First-principles data

Os replacing Hf in monoclinic HfO2 (charge -3, spin 1/2, about C1 symmetry, nucleus: O with 1 Os at 2.01 Å and 3 Hf at 2.07 to 2.22 Å, 2.01 Å from the atom with the most spin) was studied in DD-PBE0 on HSE06 geometries (remark: this charge is never the stable one; the sign means little, as η is near 1), where its C_Q(¹⁷O) equals 1.77 MHz.